Simulation summary

* Ag5Au4 in I4/mmm: r2SCAN meta-GGA formation energy -0.07 eV/atom
* MoCr7 in R-3m: DFT (PBEsol) formation energy 0.05 eV/atom
* BaLaCuS3 in Pnma: r2SCAN meta-GGA formation energy -2.00 eV/atom
* BeIn32As28P4 in R3m, no spin: r²SCAN+rVV10 formation energy -0.31 eV/atom
* LiTaO2 in P6_3/mmc: r2SCAN meta-GGA formation energy -2.53 eV/atom
* MgS in F-43m: r²SCANh formation energy -1.68 eV/atom; vs experiment: MgS (rock-salt, Fm-3m): formation enthalpy -1.82 eV/atom (298 K)
* Er2CI2 in P-3m1: HSE06 hybrid DFT formation energy -1.16 eV/atom
* Cs16LiAg7Nd8Br48 in Fm-3m: HSEsol formation energy -1.78 eV/atom
* AgSb2F12 in P-1: r²SCAN+rVV10 formation energy -2.26 eV/atom
* Hg8Cd24AlTe32 in Cm, spin polarisation off: r²SCAN+rVV10 formation energy -0.40 eV/atom
* Cs3AgTe2 in R-3c: r²SCAN+rVV10 formation energy -0.97 eV/atom
* Bi7RhGe8Te20 in P3m1: r²SCAN+D4 formation energy -0.14 eV/atom
* In3Sn in C2/m: r²SCAN+rVV10 formation energy 0.04 eV/atom
* Cs2HfW3O12 in R-3m: r2SCAN meta-GGA formation energy -2.64 eV/atom
* La2ZrO5 in Pnma: HSE06 hybrid DFT formation energy -3.59 eV/atom
* Sc4TaN5 in Immm: r2SCAN meta-GGA formation energy -2.03 eV/atom